First-principles data

Ba₂PbZrO₆ (P4/mbm, #127) by DFT-HSE06 → calculated band gap 1.89 eV
TlCu3Se2 (C2/m) by r2SCAN+rVV10 → calculated band gap 0.25 eV